With DFT (r2SCAN), we obtain for an O atom (bonded to 1 Ga and 3 Zn; 3.45 Å from the defect) at an O vacancy holding two H (charge +2; as one H on metal and a hydroxyl; the missing O was bonded to 2 In and 1 Zn; nearest metals In at 2.1 Å, Zn at 2.1 Å, In at 2.2 Å, Ga at 2.9 Å and Zn at 3.4 Å) in melt-quenched amorphous InGaZnO₄ (quench rate 3 K/ps) (remark: such values missed their lab check; a learned potential made the glass) a ¹⁷O quadrupole coupling constant (C_Q) of 3.65 MHz and an EFG tensor asymmetry of 0.17.